GaN (wurtzite), Be content 8.33% and Ge content 8.33% of cation sites, single-domain, fully relaxed Ga40Be4Ge4N48 supercell, one special quasi-random structure
functional: DFT (PBEsol)
remark: not checked against measurements
stiffness matrix element C11: 347 GPa
stiffness matrix element C12: 125 GPa
stiffness matrix element C13: 90 GPa
stiffness matrix element C33: 377 GPa
stiffness matrix element C44: 93 GPa

Sr-doped polar orthorhombic HfO2 (Pca2₁) with Sr on 6.25% of cation sites and charge-compensating vacancies on 3.12% of O sites, single-domain (111) epitaxial film at 0% in-plane biaxial strain, single Hf30Sr2O62 SQS, 1 ∥ long axis, 3 ∥ polarization defined relative to the fluorite phase
functional: DFT-LDA
remark: not checked against measurements
stiffness matrix element C11: 384 GPa
stiffness matrix element C22: 362 GPa
stiffness matrix element C33: 364 GPa
stiffness matrix element C23: 124 GPa
stiffness matrix element C13: 128 GPa
stiffness matrix element C12: 154 GPa

HfO2 (polar orthorhombic, No. 29) doped with Si and Ce on 6.25% and 6.25% of the cation sites respectively, cell and ions relaxed to zero stress, single Hf28Si2Ce2O64 SQS cell, single-domain state, 1 along the long axis, 3 along P measured from the fluorite phase
functional: DFT (PBEsol)
remark: not checked against measurements
stiffness matrix element C11: 291 GPa
stiffness matrix element C22: 331 GPa
stiffness matrix element C33: 340 GPa
stiffness matrix element C23: 109 GPa
stiffness matrix element C13: 95 GPa
stiffness matrix element C12: 111 GPa

Lu-doped polar orthorhombic ZrO2 (Pca2₁) with Lu on 6.25% of cation sites and charge-compensating vacancies on 1.56% of O sites, single-domain (001) epitaxial film at 0% in-plane biaxial strain, single Zr30Lu2O63 SQS, 1 ∥ long axis, 3 ∥ polarization defined relative to the fluorite phase
functional: r2SCAN meta-GGA
remark: not checked against measurements
stiffness matrix element C11: 343 GPa
stiffness matrix element C22: 377 GPa
stiffness matrix element C33: 377 GPa
stiffness matrix element C23: 126 GPa
stiffness matrix element C13: 105 GPa
stiffness matrix element C12: 136 GPa